PBE gives YScTa2O8 [P1] (remark: doubtful: it includes the strain energy of another functional's geometry) a ΔH_mix relative to ScTaO4 (Pc) and YTaO4 (Pc) of 29.84 meV per atom.